Formula & System & Functional & Remark & Energy relative to the polar Pca21 film [meV per formula unit] \\
\hline
polar o-phase of HfO2 (Pca2₁) & pinned to the (001) surface mesh of the polar phase at -2% biaxial strain, own lowest-energy film orientation & HSE06 on r2SCAN+rVV10 geometries & not checked against measurements & -34.7 \\